Simulation summary

Q: What does r2SCAN+rVV10 give for hydroxylated monoclinic ZrO₂(001) with 7.5 μ-OH per nm², after adsorbing 3.7 HCl/nm² (1.07 nm² supercell)?
A: The mean Bader charge per added hydrogen atom bonded to 1 O is 0.63 e and the r(H-O), average bond length for added H atoms bonded to 1 O is 0.967 angstrom.

Task: estimate the HSE06 on r2SCAN geometries result for a Zn atom (neighbours O at 1.85, 1.90 and 1.93 Å; nearest metal Ga at 3.01 Å; 2.41 Å from the defect) at an O vacancy with one H 2.4 Å away (charge 0; as H on metal; the missing O was bonded to 2 In and 1 Zn; the metals nearest to the vacant site are In at 1.9 Å, In at 2.3 Å, Zn at 2.4 Å, In at 3.2 Å and Zn at 3.3 Å) in amorphous InGaZnO4 of low density (5.53 g/cm³) (remark: a learned potential made the glass; this form is never the stable one in HSE06).
Answer: s contribution to the local spin moment in the PAW sphere 0.001 electrons, p component of the local spin magnetization in the PAW sphere 0.004 electrons and net spin of d character in the atom's projector augmented-wave sphere 0.003 electrons

Q: What does rev-vdW-DF2 give for CH₃N(CH₃)CH₂C(CH₃)O on Al/Ni-terminated NiAl(110) + 2.4 dmap/nm² precoverage (1.64 nm² cell, dmap: 1-dimethylamino-2-propoxide) (remark: the layer has a lower arrangement that the search missed)?
A: The sum of net atomic Bader charges over the adsorbate is -0.02 e, the ΔWF on adsorption is -0.32 eV and the upper end of the adsorbate's harmonic vibrational spectrum is 3048 1/cm.

Task: estimate the RPBE result for a vacancy–carbon defect pair (v_W–C_S) in 2H-WS₂ (P6₃/mmc) (2H polytype, at the measured lattice, charge -2, C1 symmetry, local vibrational mode: the 2nd highest of 4).
Answer: mode frequency (harmonic) 731 1/cm

Task: estimate the r2SCAN on r2SCAN+rVV10 geometries result for a surface W atom (bonded to 10 W, and to S of the adsorbate; level with the adsorbate-free surface's top heavy atom; one of 3 alike) beside reacted SOCl2 (split into S (on W), O (on W) and 2 × Cl (on W)) on clean (110) surface of tungsten (adsorbed at a surface density of 0.88 × 10¹⁴ per cm²) (remark: other products may be lower).
Answer: ground-state q_Bader(W) 0.14 e, Q_Bader of W (final state, incl. core-hole charge) -0.44 e and spread of the W 4f7/2 initial-state shifts across like atoms (highest minus lowest) 0.16 eV

Q: What does RPBE//rev-vdW-DF2 give for H adsorbed as a single atom on CoSi(100) with Co/Si termination and 6.8 CH₃ units per nm² preadsorbed (supercell area of 1.17 nm²) (remark: the same calculation in rev-vdW-DF2 missed its lab check on clean surfaces)?
A: The E_form (ref. H₂(g)) is -0.14 eV and the E_ads − E_ads(clean surface), positive if weaker is -0.02 eV.

Q: What does LAK on r2SCAN geometries give for a Zn atom (bonded to 4 O; 3.76 Å from the defect) at interstitial H (charge -1; as H on metal; nearest metals Zn at 1.6 Å, Zn at 1.8 Å, Zn at 2.6 Å, Ga at 2.9 Å and Ga at 3.4 Å) in amorphous oxide with a metal composition of In:Ga:Zn = 1:3:6 (remark: such values missed their lab check; a learned potential made the glass; usually not the lowest form at this charge; includes a lasting rearrangement of the glass)?
A: The ⁶⁷Zn NMR quadrupolar coupling parameter C_Q is -23.0 MHz.

Q: What does DD-PBE0 on HSE06 geometries give for C on Si's site next to interstitial C in 4H-SiC (P63mc) (4H polytype, charge -1, spin 1/2, on the quasi-cubic site of Si, about Cs symmetry, nucleus: C with 1 C at 1.51 Å and 3 Si at 1.83 to 1.94 Å, 1.51 Å from the atom with the most spin)?
A: The isotropic HFCC for ¹³C is -20.7 MHz, the dipolar part of the ¹³C hyperfine interaction, (A∥ − A_iso)/2 is 2.73 MHz and the Voronoi spin population of the atom is 0.028 electrons.

Task: estimate the DFT (r2SCAN) result for interstitial C next to a vacancy of Si in TiSi2 (Cmcm) (vacancy on the 4c Si site whose nearest neighbor is Si at 2.51 Å, in a hole beside the vacant site) (remark: not checked against measurements).
Answer: formation energy relative to that of C on Si's site, at the 4c Si site whose nearest neighbor is Si at 2.51 Å -0.51 eV, defect formation energy relative to the lowest-energy C site at the Ti-rich limit where a native defect becomes spontaneous 0.76 eV, defect formation energy relative to the lowest-energy C site at the Si-rich limit where a native defect becomes spontaneous 1.55 eV and defect formation energy relative to the lowest-energy C site, with chemical potentials halfway between their extremes 0.76 eV

Q: What does r2SCAN ΔSCF give for an In atom (with a share of the trapped electrons; neighbours O at 2.08, 2.22, 2.36 and 2.56 Å; nearest metal Zn at 3.11 Å; 2.16 Å from the defect) at interstitial H (charge -1; as a hydroxyl; nearest metals In at 2.2 Å, In at 2.5 Å, Zn at 2.5 Å, In at 2.9 Å and Zn at 3.2 Å) in amorphous In-Zn mixed oxide with a molar In-to-Zn ratio of 2:1 (remark: not checked against measurements; a learned potential made the glass; it may ionize in a larger cell; metals trap two of the electrons, and in HSE06 such forms are almost never as stable as charge +1; without the cell's charged background, about 0.2 eV higher per unit of positive charge)?
A: The ΔBE(In 3d) relative to the In mean in the defect-free film is -0.68 eV.

Task: estimate the r2SCAN ΔSCF result for an In atom (neighbours O at 2.12, 2.13, 2.14, 2.18 and 2.22 Å; nearest metal Ga at 3.15 Å; 2.54 Å from the defect) at interstitial H (charge +1; as a hydroxyl; nearest metals In at 2.5 Å, Zn at 2.5 Å, In at 2.6 Å, In at 2.8 Å and In at 3.0 Å) in amorphous oxide with a metal composition of In:Ga:Zn = 4:1:1 (remark: not checked against measurements; a learned potential made the glass; without the cell's charged background, about 0.2 eV higher per unit of positive charge).
Answer: ΔBE(In 3d) relative to the In mean in the defect-free film 0.74 eV

Task: estimate the B3LYP-D4/C-PCM with 12 explicit outer waters result for the aqueous [Zn(C₁₀H₈N₂)(H₂O)₄]²⁺ ion (octahedral, singlet, ligand bound by 2 ring N; ligand, in any protonation state: 2,2′-bipyridine).
Answer: average Zn–N(ring) bond length 2.149 angstrom, mean zinc–oxygen distance for inner-sphere water ligands 2.148 angstrom, number of hydrogen bonds donated to outer-sphere water molecules 7 and number of HOH···solute hydrogen bonds from the outer waters 1

Q: What does DFT (r2SCAN) give for a silicon–silicon defect pair (Si_Hf–Si_Hf) in hafnon (HfSiO₄) (charge +2, C1 symmetry, local vibrational mode: the 3rd highest of 4 found about its light atoms, in a phonon gap) (remark: further local modes may be missing)?
A: The modal KE fraction (O neighbour, 1.72 Å from defect Si) is 0.03, the mode kinetic energy fraction on the smaller contributor of 2 nearby Si atoms is 0.03 and the modal KE fraction (O neighbour, 1.64 Å from defect Si) is 0.03.

Q: What does rev-vdW-DF2 give for substitutional Bi on the Mo site in freestanding 2H-MoTe₂ monolayer (remark: a lower bound, as the guest's own compounds aren't counted; not checked against measurements)?
A: The neutral defect formation energy under Mo-rich conditions, with μ_Bi referenced to solid Bi is 3.60 eV and the neutral defect formation energy under Te-rich conditions, with μ_Bi referenced to solid Bi is 3.07 eV.

Q: What does rev-vdW-DF2 give for the reaction C2H2* → CHC* + H* on Al/Cu-terminated η2-CuAl(001) (axes b < c < a) (remark: this method missed its lab check)?
A: The activation energy from the adsorbed reactant is 1.56 eV and the E_a,app (from the gas-phase reactant) is -0.50 eV.

Q: What does r2SCAN on HSE06 geometries give for a chromium–zinc defect pair (Crᵢ–Zn_Si) in diamond cubic Si (charge +1, spin 3/2, about C3v symmetry, nucleus: Si with 4 Si at 2.34 to 2.40 Å and 1 Cr at 2.57 Å, 2.57 Å from the atom with the most spin, mean of 3 alike) (remark: may be spin-contaminated)?
A: The Voronoi spin population of the atom is 0.054 electrons.

Task: estimate the HSE06 (relaxed in HSE06) result for interstitial H in amorphous In-Ga-Mg-O with an In:Ga:Mg atomic ratio of 1:1:1 (averaged over sites, Fermi level at E_C, chemical potential from ½H₂) (remark: a learned potential made the glass; not checked against measurements).
Answer: defect formation energy, q = +1 -0.22 eV and defect formation energy for q = -1, with only the hydride counted at q = -1 0.77 eV

Q: What does harmonic transition-state theory on rev-vdW-DF2 give for the ring-opening step cyclo[CCCHCHCH]* → CHCHCCCH* on Co/Si-terminated CoSi₂(110) (remark: this method missed its lab check on barriers; the surface itself rearranges; the barrier may be far too high, as the path may not begin at the reactant's lowest pose)?
A: The log10 k_fwd (s⁻¹) at 200 °C is -5.6, the log10 k_fwd (s⁻¹) at 300 °C is -2.2, the log10 k_fwd (s⁻¹) at 400 °C is 0.2 and the log10 k_r (s⁻¹) for the reverse reaction at 300 °C is 2.4.

Q: What does r2SCAN on HSE06 geometries give for a germanium–germanium defect pair (Ge_Al–Ge_Al) in corundum (Al₂O₃) (charge +1, spin 1/2, about C3 symmetry, nucleus: O with 2 Al at 1.85 to 1.88 Å and 1 Ge at 1.93 Å, 2.25 Å from the atom with the most spin, mean of 3 alike) (remark: this charge is never the stable one; in a test radical the isotropic part was over 25% off the all-electron value)?
A: The ¹⁷O A_iso is -61.4 MHz and the axial component of the ¹⁷O hyperfine tensor, (A∥ − A_iso)/2 is -11.3 MHz.

Q: What does r2SCAN+rVV10 give for a C atom (in a molecule with no bond to the surface; bonded to H and 2 C; one of 5 alike) of intact adsorbed SiPh(OMe)3 on α-cristobalite SiO₂(101) with OSiMe3 and OH coverages of 2.4 and 2.4 nm⁻² (adsorbed at a surface density of 0.61 × 10¹⁴ per cm²) (remark: one of several forms of this termination)?
A: The carbon–hydrogen bond length is 1.08 angstrom, the r(C-C) is 1.39 angstrom and the height relative to the topmost heavy atom of the surface before adsorption is 3.4 angstrom.

Q: What does r2SCAN + dilute-defect thermodynamics give for an added Al atom in Al3Li (Pm-3m) (having taken the site of one Li, which it pushed off) (remark: not checked against measurements)?
A: The effective E_f of the defect in stoichiometric material at low T is 2.36 eV.

Task: estimate the DFT (r2SCAN) result for H interstitial near the GeO₂–Ge(001) interface (2.5 Å into the Ge from interface 2, bonded to 1 O at charge +1, bonded to 1 Ge at charge -1, Fermi level at the VBM of Ge, against H2 molecules) (remark: one site in one model; includes a wider rearrangement of the stack; not converged with the cell's size; its depth differs with its charge; not checked against measurements).
Answer: formation energy (q = +1) 1.16 eV

Task: estimate the rev-vdW-DF2//r2SCAN+rVV10 result for the reaction PH3(g) → PH2* + H* (dissociative adsorption; PH2 goes to the In atom and H to the As atom) at two bonded surface atoms (bare In and bare As) on clean (110) surface of GaAs (1.35 nm² supercell) (remark: not checked against measurements).
Answer: E_rxn (product vs. separated reactants) -0.34 eV

Q: What does LAK on r2SCAN geometries give for an O vacancy holding one H (charge 0; as H on metal; the missing O was bonded to 4 Ga; nearest metals Ga at 1.7 Å, Ga at 2.0 Å, Ga at 2.1 Å, Ga at 2.1 Å and Ga at 3.3 Å) in amorphous In-Ga mixed oxide with a molar In-to-Ga ratio of 1:2 (remark: not checked against measurements; a learned potential made the glass; this form is never the stable one in HSE06)?
A: The second-moment width √M_2 of the full In, Ga and H ESR hyperfine envelope is 72.2 mT, the standard deviation of the complete electron paramagnetic resonance line shape from hyperfine coupling to all indium, gallium and hydrogen nuclei but the single largest contributor is 34.8 mT and the spin participation number divided by the number of atoms in the cell (N ≈ 180) is 0.041.